decomposition of adsorbed SiCl2SiCl3 to adsorbed SiCl3 and adsorbed SiCl2 on Ni/Si-terminated NiSi(111) by optB88-vdW//rev-vdW-DF2 (remark: not checked against measurements) -> energy of reaction with all species adsorbed separately -0.74 eV
amorphous Si3N4 with 4.3 NH2 and 4.3 NH per nm², reaction N-H* + SiMe3(OMe) → N-SiMe3* + MeOH (SiMe3(OMe) = methoxytrimethylsilane), 1.16 nm² cell by optB88-vdW//r²SCAN+rVV10 (remark: not checked against measurements; its edge-sharing tetrahedra may be unusually reactive; one patch of a glass that a learned potential made; the slab has a lower form) -> E(adsorbed products) − E(separated reactants) -0.32 eV, overall energy change of reaction from isolated reactants to isolated products 0.11 eV, E_des of the gaseous product 0.43 eV
OH-terminated amorphous Al2O3 (7.2 OH nm⁻²), reaction [CH3O3S]* + MoCl5 → Cl* + [CH3O3S]MoCl4 at a full inhibitor layer of methanesulfonic acid (bound by MeSO3H + OH* → CH3SO3* + H2O; 3.6 per nm²), surface cell area 1.11 nm² by optB88-vdW//r²SCAN+rVV10 (remark: not checked against measurements; in the adsorbed product the ligand only bridges to the surface; one patch of a glass that a learned potential made; the slab has a lower form) -> E(adsorbed products) − E(separated reactants) -0.76 eV
W(110) (clean surface), reaction toluidine → C7H8N* + H* (by N-H scission; toluidine = p-toluidine), surface cell area 1.13 nm² by rev-vdW-DF2//r²SCAN+rVV10 (remark: not checked against measurements) -> reaction energy before product desorption, relative to the separated reactants, with the surface annealed -3.51 eV
the reaction Ta((CH3)3CNH)(NH2)* + H* → Ta(NH2)* + (CH3)3CNH2* on N-terminated ε-TaN(10-11) by optB88-vdW//rev-vdW-DF2 (remark: this method puts whole depositions too far uphill) -> energy of reaction with all species adsorbed separately 1.18 eV
reaction MoCp(CO)2(NO)* + O* → MoCp(CO)(NO)* + CO2* on Mo(111) by RPBE//rev-vdW-DF2 (remark: this method puts whole depositions too far uphill) -> energy of reaction with all species adsorbed separately -0.34 eV
NH2/NH3-terminated AlN(0001), with NH2 on 3/4 and NH3 on 1/4 of the topmost Al atoms, reaction N-H* + Ru(acac)3 → N-Ru(acac)2* + Hacac (Ru(acac)3 = tris(acetylacetonato)ruthenium), surface cell area 1.00 nm² by HSE06-D3(BJ)//r²SCAN+rVV10 (remark: not checked against measurements; the polar slab has an unscreened field) -> E(adsorbed products) − E(separated reactants) 0.22 eV, overall energy change of reaction from isolated reactants to isolated products 0.45 eV, E_des of the gaseous product 0.23 eV
the reaction cyclo[C(CH2CH3)CH2CH2CH2CH]* → cyclo[C(CH2CH3)CH2CH2CHCH]* + H* on Al/Ni-terminated NiAl(110) by RPBE//rev-vdW-DF2 (remark: not checked against measurements) -> energy of reaction with all species adsorbed separately 0.79 eV